Computed values

Q: What does vdW-DF2 give for NH2/Ir(111), clean surface (coverage 0.98 per nm², intact)?
A: The closest bonding distance of adsorbate N to surface Ir is 2.15 Å.